Calculated properties

We ran B2GP-PLYP-D3(BJ)//ωB97X-D3(BJ) on gaseous WO(NH2) (name: amidooxotungsten) (remark: the doublet is spin-contaminated, so the true gap may differ much) and found that its electronic energy of the doublet relative to the quartet is 0.28 eV.
We ran HSE06 + transition-state theory with r2SCAN prefactors on vacant O site in low-density amorphous InGaZnO4 (mass density 4.75 g/cm³) (N = 168 atoms, sample 5) (remark: a learned potential made the glass; not checked against measurements; corrected for the glass's own relaxation) and found that its common logarithm of the defect's effective diffusion coefficient in cm² s⁻¹, 100 °C, EF = EC, trapping at charge 0 included is -26.0, its common logarithm of the defect's effective diffusion coefficient in cm² s⁻¹, 200 °C, EF = EC, trapping at charge 0 included is -20.6, its common logarithm of the defect's effective diffusion coefficient in cm² s⁻¹, 300 °C, EF = EC, trapping at charge 0 included is -17.1 and its common logarithm of the defect's effective diffusion coefficient in cm² s⁻¹, 400 °C, EF = EC, trapping at charge 0 included is -14.6.
We ran HISS on a Ga vacancy near the interface of pseudomorphic Al0.5Ga0.5N on GaN(0001) (6.0 Å into the Al0.5Ga0.5N from interface 2, the N face, (000-1), of GaN against Al0.5Ga0.5N, at a site bonded to 4 N) (remark: one site in one model; a broken-symmetry spin state; the same calculation in HSE06 missed its lab check) and found that its effective correlation energy U_eff at charge state 0 is 0.28 eV.
When scission of Al(C2H5)I2* into Al(C2H5)I* and I* on γ-TiAl(110) terminated by Al is calculated with harmonic transition-state theory on RPBE//rev-vdW-DF2, the log10(k1/s⁻¹), forward step, T = 200 °C is 11.8, the log10(k1/s⁻¹), forward step, T = 300 °C is 11.8, the log10(k1/s⁻¹), forward step, T = 400 °C is 11.9, the log10 of the backward rate constant in site⁻¹ s⁻¹ at 300 °C and unit coverages is 11.0 and the log10 of the reactive uptake coefficient per gas-surface collision at T = 300 °C is 0.0.